LDA predicts that TaPBr (P-6m2, no. 187) has a lowest optical-branch frequency at the BZ center (negative for an imaginary mode) of 31.47 cm-1.
GFN1-xTB (tight binding) predicts that ordered CuCl₀.₅Br₀.₅ (P3m1, no. 156) has a lowest optical-branch frequency at the BZ center (negative for an imaginary mode) of 22.09 cm-1.
LDA predicts that SiC (P-6m2, no. 187) (+3.6% biaxial strain in the (0001) plane) has a lowest optical-branch frequency at the BZ center (negative for an imaginary mode) of 70.22 cm-1.
PET-OMAD-S (machine-learned potential) gives ordered InP₀.₂Sb₀.₈ (R3m, no. 160) a lowest optical-branch frequency at the BZ center (negative for an imaginary mode) of 26.23 cm-1.
PBE predicts that Ni₂LaSi₂ (I4/mmm, no. 139) has a lowest optical-branch frequency at the BZ center (negative for an imaginary mode) of 92.12 cm-1.
PBE predicts that PbCuLiN₂ (P-4m2, no. 115) has a lowest optical-branch frequency at the BZ center (negative for an imaginary mode) of 38.98 cm-1.
r2SCAN gives ordered In₀.₅Ga₀.₅P (P-4m2, no. 115) (on the lattice of InGaAs2) a lowest optical-branch frequency at the BZ center (negative for an imaginary mode) of 89.63 cm-1.
SevenNet-l3i5 (machine-learned potential) predicts that NiCoV₂Si₈ (R3m, no. 160) has a lowest optical-branch frequency at the BZ center (negative for an imaginary mode) of 101.4 cm-1.
MACE-MPA-0 (machine-learned potential) predicts that NiAgSrAs₂ (I-4m2, no. 119) (+2% biaxial strain in the (001) plane, other dimensions held) has a lowest optical-branch frequency at the BZ center (negative for an imaginary mode) of -40.47 cm-1.
PET-MAD-S 1.6 (machine-learned potential) gives Hf2Nb3SiCN3 (Imm2) a lowest optical-branch frequency at the BZ center (negative for an imaginary mode) of -41.15 cm-1.
PET-OMat-S+D3(BJ) (machine-learned potential) gives SnZnO₂ (P4mm, no. 99) (at 2 GPa) a lowest optical-branch frequency at the BZ center (negative for an imaginary mode) of 145.6 cm-1.
SevenNet-l3i5 (machine-learned potential) predicts that BCT-ZnO (+2% uniaxial strain along [001], other dimensions held) has a lowest optical-branch frequency at the BZ center (negative for an imaginary mode) of 54.58 cm-1.
EAM (force field) gives Ni₃PtFe₄ (C2/m, no. 12) a lowest optical-branch frequency at the BZ center (negative for an imaginary mode) of 89.38 cm-1.
Stillinger-Weber (force field) predicts that Cd₆S₂Se₃Te (P31m, no. 157) has a lowest optical-branch frequency at the BZ center (negative for an imaginary mode) of 74.25 cm-1.
GFN1-xTB (tight binding) predicts that PtS₂ (P-3m1, no. 164) (-1.6% biaxial strain in the (0001) plane) has a lowest optical-branch frequency at the BZ center (negative for an imaginary mode) of -321.2 cm-1.
SevenNet-0 (machine-learned potential) gives NiMo (P4/mmm) a lowest optical-branch frequency at the BZ center (negative for an imaginary mode) of 150.1 cm-1.
LDA predicts that GaIn₂AsSb₂ (P3m1, no. 156) (at 1.5 GPa) has a lowest optical-branch frequency at the BZ center (negative for an imaginary mode) of 31.87 cm-1.
SevenNet-0 (machine-learned potential) gives LaNiHgSi (Cmmm) a lowest optical-branch frequency at the BZ center (negative for an imaginary mode) of 52.64 cm-1.
PET-OMat-S (machine-learned potential) gives TiHfSiGe (Pm, no. 6) a lowest optical-branch frequency at the BZ center (negative for an imaginary mode) of 105.2 cm-1.
PBEsol predicts that ordered Mg₀.₅Zn₀.₅O (Pmmn, no. 59) (+2% biaxial strain in the (010) plane) has a lowest optical-branch frequency at the BZ center (negative for an imaginary mode) of 114.3 cm-1 and a direction-averaged optical dielectric constant of 4.169.
MACE-MPA-0 (machine-learned potential) gives Pb2HfTiO6 (Imm2) a lowest optical-branch frequency at the BZ center (negative for an imaginary mode) of 38.54 cm-1.
PET-OMat-S+D3(BJ) (machine-learned potential) gives Ga₅AlN₆ (P-6m2, no. 187) a lowest optical-branch frequency at the BZ center (negative for an imaginary mode) of -36.36 cm-1.
EAM (force field) predicts that PdNi3 (R-3m) has a lowest optical-branch frequency at the BZ center (negative for an imaginary mode) of 72.77 cm-1.
PET-MAD-S 1.6 (machine-learned potential) predicts that Mg₂ScKF₈ (Cm, no. 8) has a lowest optical-branch frequency at the BZ center (negative for an imaginary mode) of -100.1 cm-1.